TaN (space group P-6m2), dissolved Sb, rich limits set by the pure elements or spontaneous vacancies, ignoring other compounds by RPBE on r²SCAN geometries (remark: the same calculation in r2SCAN missed its lab check; this route is in doubt) => equilibrium activation energy of diffusion by N vacancies, from its most stable site (Ta-rich) 8.83 eV, equilibrium activation energy of diffusion by N vacancies, from its most stable site (N-rich) 14.50 eV